formula  space group  method  ∂Eg/∂p [meV/GPa]  computed derivative of the band gap with respect to ln V [eV]  computed V(∂Eg^dir/∂V) [eV]  B [GPa]
CsCOF3  P21/c  r2SCAN meta-GGA  247  -3.78  -3.83  15.3
Cs2CdP2O7  Pnma  r2SCAN meta-GGA  112  -3.40  -3.40  30.2